We ran PBE+D3(BJ) on ordered ZrBr2.5Cl1.5 in No. 1 and found that its average distance between each Br atom and its closest neighbour is 2.549 Å.